DFT results

Q: What does HSE give for AgBiTeSe (R3m)?
A: The theoretical energy band gap is 0.66 eV.

Q: What does r²SCANh give for Li₃Ag₂Al₅S₁₀ (Pc, no. 7)?
A: The theoretical energy band gap is 4.23 eV.